Calculated properties

Q: What does optB88-vdW//rev-vdW-DF2 give for the reaction Al(Me-amd)(CH3)2* → Al(CH3)2* + Me-amd* on Ru(0001) (Me-amd: N,N'-dimethylacetamidinate) (remark: the same calculation in rev-vdW-DF2 missed its lab check)?
A: The transition-state energy referenced to the vapour-phase reactant is -2.19 eV.

Q: What does ωB97M(2)//PBE0-D3(BJ) give for the gas-phase reaction AsH2Et → AsH3 + C2H4 (remark: not checked against measurements)?
A: The one-step enthalpy of the transition state relative to the reactants at 298 K is 277.3 kJ mol⁻¹.

Task: estimate the r2SCAN+rVV10//rev-vdW-DF2 result for the reaction Al(CH3)2Cl2* + RuCl3* → Ru(CH3)Cl3* + Al(CH3)Cl2* on Al-terminated RuAl(100) (remark: the same calculation in rev-vdW-DF2 missed its lab check; a bond is so stretched that an adsorbate may be little more than its pieces; the barrier may be far too high, as the path may not begin at the reactant's lowest pose; only an estimate, as no saddle converged).
Answer: activation barrier with respect to the separately adsorbed reactants 0.96 eV

Task: estimate the HSE result for an O atom (bonded to 3 Al at 1.74 to 1.84 Å; 4.1 Å into the amorphous Al2O3 from the interface at the C face (000-1) of 4H-SiC) in a stack of Al2O3 on (0001) 4H-SiC (remark: one small model of the interface).
Answer: q_IAO(O) in the ground state -0.90 e

Q: What does PBEsol + Boltzmann transport with a constant mean free path give for Ti5CuSb3 in P63/mcm (r2SCAN structure) (remark: not checked against measurements)?
A: The relative resistivity change in a transverse magnetic field (orbital effect, averaged over three axes, B times mean free path of 100 T nm) is 2.9 %, the relative resistivity change in a transverse magnetic field (orbital effect, averaged over three axes, B times mean free path of 1000 T nm) is 59 %, the longitudinal Lorentz-force magnetoresistance Δρ/ρ_0 (three-axis mean, B × mean free path = 100 T nm) is 1.3 % and the longitudinal Lorentz-force magnetoresistance Δρ/ρ_0 (three-axis mean, B × mean free path = 1000 T nm) is 22 %.

Task: estimate the r²SCAN result for lanthanum oxide in No. 164 (A-type structure, in shear on (10-11) along [-12-10], other stresses relaxed) (remark: the indices depend on the axes' setting, which may be turned 180° about c from the usual one).
Answer: true shear stress at a shear strain of 1.4% 0.28 GPa, true shear stress at a shear strain of 3.5% 0.71 GPa, true shear stress at a shear strain of 7% 1.44 GPa, true shear stress at a shear strain of 10.5% 2.20 GPa, true shear stress at a shear strain of 14% 2.95 GPa and true shear stress at a shear strain of 17.5% 3.60 GPa

Q: What does harmonic transition-state theory on r2SCAN+rVV10//rev-vdW-DF2 give for the reaction Mo(N(CH3)2)2* + H* → Mo(N(CH3)2)* + HN(CH3)2* on Mo(321) (remark: the same calculation in rev-vdW-DF2 missed its lab check on barriers; the saddle is only one stage's, and another may be higher; DFT didn't follow the whole path)?
A: The lg(k_f/s⁻¹) at 200 °C, site-normalised, unit coverages is -5.9, the lg(k_f/s⁻¹) at 300 °C, site-normalised, unit coverages is -2.5, the lg(k_f/s⁻¹) at 400 °C, site-normalised, unit coverages is -0.2 and the lg(k_rev/s⁻¹) at 300 °C, site-normalised, unit coverages is 5.8.

Task: estimate the rev-vdW-DF2//r2SCAN+rVV10 result for the reaction C2H2(g) → C2H2* (addition to dangling bonds; one C atom bonds to each site) at two neighbouring top atoms (bare C and bare C) on otherwise H-passivated C(111) diamond surface (0.88 nm² supercell) (remark: r2SCAN+rVV10 missed its lab check on barriers; a spin crossing wasn't calculated; a structure isn't fully relaxed; its electronic state is in doubt).
Answer: transition-state energy relative to the separated reactants -0.32 eV

Q: What does r2SCAN ΔSCF give for an O atom (of a hydroxyl; neighbours In at 2.22 Å (which has 4 O), In at 2.28 Å (5 O), In at 2.47 Å (6 O); H at 0.980 Å; 0.98 Å from the defect) at an O vacancy holding two H (charge +2; as one H on metal and a hydroxyl; the missing O was bonded to 4 In; nearest metals In at 2.0 Å, In at 2.1 Å, In at 2.7 Å, In at 2.8 Å and In at 3.8 Å) in amorphous In2O3 (remark: a learned potential made the glass; without the cell's charged background, about 0.2 eV higher per unit of positive charge)?
A: The XPS chemical shift ΔE_b of the O 1s level relative to its mean in the defect-free film is 1.77 eV.

Q: What does RPBE-D3//r2SCAN+rVV10 give for Cl2(ads) on a-SiO2, OH site density 4.1 /nm² (molecular adsorption, coverage 0.69 nm⁻²) (remark: the same calculation in r2SCAN+rVV10 missed its lab check; one small patch, and a learned potential made the glass; the surface is metastable, as it has a lower form)?
A: The adsorption energy, negative when adsorption is favourable is -0.41 eV.

Q: What does rev-vdW-DF2 give for a freestanding InSe monolayer with one Se atom replaced by O2 (remark: such values missed their lab check)?
A: The (-2/0) defect level above the top of the valence band is 2.06 eV, the (-2/0) defect level below the bottom of the conduction band is -0.60 eV and the (0/-2) charge transition level relative to the vacuum level is -4.10 eV.

Q: What does r2SCAN molecular dynamics give for the recoil ejection of SiH from the surface of H/Si(100) at a coverage of 5.1 nm⁻² (substrate initially bare with p(2×2) buckled dimers) (recoil: 9.696 eV to whole SiH, direction: outward normal, Si-Si bonds to surface: 3, depth of group's Si below highest atom: 1.39 Å, cell: 1.18 nm², temperature: 0 K, one trajectory)?
A: The largest slab-atom displacement at the moment the ejected SiH comes clear is 1.66 Å.

Task: estimate the r2SCAN+rVV10 on rescaled rev-vdW-DF2 geometries result for Cl in place of one Si atom in the top plane of the Si-terminated IrSi(011) surface (axes b < a < c, Cl relaxes off the site) (remark: the same calculation in rev-vdW-DF2 missed its lab check on pure metals).
Answer: substitutional formation energy E_f (μ_Cl from gaseous HCl minus 1/2 H2, μ_Si from bulk solid Si) 1.29 eV

Q: What does r2SCAN+rVV10 with PBEsol's Born charges and ε∞ give for Al/F co-substituted rutile TiO2 (1 Ti-site Al and 1 O-site F per 8 f.u.) (lowest-energy configuration found, (101) film epitaxially strained to RuO2, space group P1, ideal rutile axes, single domain at 0 K and constant strain) (remark: this method missed its lab check; for one orientation of the dopants; undoped rutile TiO2 comes out much too soft)?
A: The mean static relative permittivity is 85.7, the static out-of-plane permittivity is 94.8, the static dielectric tensor component ε_aa is 83.0, the static dielectric tensor component ε_bb is 70.5 and the c-axis static dielectric constant is 104.

Task: estimate the r2SCAN with semicore states result for a Ga atom (bonded to 4 O at 1.81 to 1.89 Å) in a-In-Ga-O (cation ratio In:Ga = 1:5) (pristine structure from quench run 1) (remark: such values missed their lab check; a learned potential made the glass).
Answer: C_Q (e²qQ/h) of ⁷¹Ga 25.8 MHz

Task: estimate the PBE0-D3(BJ) on r2SCAN+rVV10 geometries result for the reaction B-O + H2O → B-OH + H-O of one molecule with one B-O bond in BPSG (Si28B6P4O75 model, Si:B:P = 14:3:2) (single site picked for low TS energy, d(B–O) = 1.37 Å, attacked B coordination 3 O, leaving O coordination 1 B + 1 Si, ∠B–O–Si = 123°) (remark: the same calculation in r2SCAN+rVV10 missed its lab check on reaction energies; the glass is a bond-switching model; other bonds change too).
Answer: reaction energy relative to the gas-phase molecule and the pristine glass (negative = exothermic) -0.36 eV

Q: What does r²SCAN give for an In atom (with a share of the trapped electrons; neighbours O at 2.05, 2.18 and 2.22 Å; nearest metal In at 2.95 Å; 3.88 Å from the defect) at interstitial H (charge -1; as a hydroxyl; nearest metals In at 2.6 Å, In at 2.6 Å, Zn at 2.7 Å, In at 2.7 Å and In at 2.9 Å) in a-In-Zn-O (cation ratio In:Zn = 1:1) (remark: a learned potential made the glass; it may ionize in a larger cell; metals trap two of the electrons, and in HSE06 such forms are almost never as stable as charge +1)?
A: The excess s-electron population in the atomic sphere over that of the same atom in the absence of the defect is 0.16.

Task: estimate the r2SCAN-D4/SMD//B3LYP-D4 result for the aqueous Mo–O cleavage reaction between NH2OH (reacting at its O site) and MoO2(OH)-OMoO2OH (a molecular model of MoO3) (1 M etchant, 3 more waters treated explicitly, bond from the metal to the incoming group forms first) (remark: this method missed its lab check; rough, as its top isn't a saddle; the metal has fewer neighbors than in many solids, so may react far more easily than its film; the metal may hold too few waters; ωB97M-V's barriers on metals are below measured ones; forms with a further bridge, which can be much lower, were left out).
Answer: Gibbs free energy of activation ΔG‡ at 25 °C for the greatest climb from the reactants or any previously reached minimum 47.9 kJ mol⁻¹ and log10 of the Eyring rate constant per bond (s⁻¹) at 25 °C and 1 M etchant 4.4

Task: estimate the rev-vdW-DF2 result for an ordered monolayer of the phosphonic acid C4H11O3P (R-PO(OH)2 → RPO3H* + H*, R = butyl, H* on a surface anion) on bare anatase TiO2(101) (5.17 molecules per nm², 2 per cell) (remark: this kind of calculation missed its lab check; such tilts were far too large; protons moved, so the layer isn't quite the equation's product).
Answer: average chain tilt angle with respect to the surface normal 15 °

Task: estimate the LAK on r2SCAN geometries result for a Zn atom (bonded to 4 O and 1 H; to 4 O without the defect; 1.71 Å from the defect) at interstitial H (charge -1; as H on metal; nearest metals Ga at 1.6 Å, Zn at 1.7 Å, Ga at 3.1 Å, Ga at 3.1 Å and Ga at 3.1 Å) in low-density a-InGaZnO4 (ρ = 5.53 g/cm³) (remark: such values missed their lab check; a learned potential made the glass; usually not the lowest form at this charge).
Answer: ⁶⁷Zn NQCC (C_Q) 17.9 MHz

Task: estimate the r²SCAN result for cleavage on the (110) plane of LiF in Fm-3m (remark: this method missed its lab check; leaves out plastic flow and lattice trapping).
Answer: Griffith fracture toughness K_Ic (min. over crack front orientations) 0.456 MPa m^0.5 and Griffith K_Ic for the toughest crack-front direction 0.478 MPa m^0.5

Q: What does ωB97M-V//r2SCAN+rVV10 give for AlMe3 adsorbed on amorphous Al2O3 with 7.2 F per nm² (molecular adsorption, coverage 0.90 nm⁻²) (remark: not checked against measurements; partly dissociated, with a bond stretched by over 18%; one small patch, and a learned potential made the glass; counts from the monomer, though the vapour can be largely dimers; the surface is metastable, as it has a lower form; at best metastable, as a reacted form is lower in r2SCAN+rVV10; a bond of the surface opens)?
A: The adsorption energy, negative when adsorption is favourable is -1.44 eV.

Task: estimate the r2SCAN ΔSCF on r2SCAN+rVV10 geometries result for a B atom (bonded to 3 Cl, and to O of the surface) of intact adsorbed BCl3 on HfO2 (amorphous, 6.7 surface OH per nm²) (surface coverage 0.84 nm⁻²) (remark: its lab check passed, but had no case like this; one small patch, and a learned potential made the glass; a bond of the surface opens).
Answer: B 1s XPS binding energy referred to the vacuum level of the surface before adsorption and calibrated to a single measured peak 197.41 eV

Q: What does r²SCAN give for wurtzite AlN with 41.7% Sc on the cation sublattice ((0001) film, ε_xx = ε_yy = +1%, single SQS cell (Al28Sc20N48), single ferroelectric domain) (remark: not checked against measurements)?
A: The elastic stiffness C11 is 291 GPa, the elastic stiffness C12 is 146 GPa, the elastic stiffness C13 is 135 GPa, the elastic stiffness C33 is 150 GPa and the elastic stiffness C44 is 110 GPa.

Q: What does rev-vdW-DF2 give for Ni(CH3NC(CH3)NCH2)(Me-amd) adsorbed on Ni-terminated δ-Ni2Si(100) (axes b < a < c) (Me-amd: N,N'-dimethylacetamidinate) (remark: this method missed its lab check)?
A: The reaction energy to form it from solid nickel and gaseous CH4, NH3 and H2 is 6.51 eV.

Task: estimate the r2SCAN+SOC + Boltzmann transport with a constant mean free path result for the Ca-Pd-Ga compound Ca2Pd2Ga in No. 15 (structure optimized with r2SCAN, axes chosen so that a > c > b) (remark: the same calculation in r2SCAN missed its lab check; the mean Hall coefficient's sign depends on the scattering that is assumed; so anisotropic that a polycrystal's value can lie far from the mean).
Answer: orientationally averaged weak-field ordinary Hall coefficient at 295 K 6.04 ×10⁻¹⁰ m³/C

Q: What does rev-vdW-DF2 give for an adlayer of atomic N on Hf/N-terminated HfN(100) (1.03 nm² cell) (remark: not checked against measurements; the program warned about an electronic state)?
A: The ΔE_f per adsorbate at 1.0 nm^-2 vs. N2(g), mean is 0.37 eV.

Task: estimate the r2SCAN+rVV10 result for Ge-substituted Hf0.5Zr0.5O2 (monoclinic, P21/c) with a Ge cation fraction of 6.25% (polar-phase (111) in-plane lattice, ε_∥ = +2%, this phase in its lowest-energy epitaxial orientation, single quasirandom Hf15Zr15Ge2O64 supercell) (remark: not checked against measurements).
Answer: tr(ε^S)/3 (static, relative) 19.8, clamped out-of-plane static dielectric constant, long axis tilted ~55° and 2-fold axis ~55° from the film normal, the normal lying within the obtuse angle 20.2, mean optical dielectric constant 4.85, smallest principal component of the clamped static dielectric tensor 16.6, median principal value of the static relative permittivity tensor, constant strain 20.8 and highest principal static relative permittivity at constant strain 22.0

Task: estimate the LAK on r2SCAN geometries result for a Zn atom (bonded to 4 O; 3.96 Å from the defect) at an O vacancy (charge 0; the missing O was bonded to 1 Ga and 2 Zn; nearest metals Ga at 1.5 Å, Zn at 1.6 Å, Zn at 2.6 Å, Ga at 2.9 Å and Zn at 3.7 Å) in amorphous In-Ga-Zn oxide (In:Ga:Zn = 1:3:6) (remark: such values missed their lab check; a learned potential made the glass; includes a lasting rearrangement of the glass).
Answer: ⁶⁷Zn NQCC (C_Q) -13.0 MHz

Task: estimate the r2SCAN+rVV10 result for NH on S's site in free-standing monolayer 1T-SnS2.
Answer: most stable charge state for E_F at midgap 0.00 e

Q: What does ωB97M-V without VV10//ωB97X-D3(BJ) give for gaseous BCl3(py) (name: trichloro(pyridine)boron) (remark: not checked against measurements)?
A: The isotropic static electronic polarizability is 17.8 Å^3.

Task: estimate the ωB97M-V//ωB97X-D3(BJ) result for gaseous GeHF3 (name: trifluorogermane).
Answer: IE_v 14.24 eV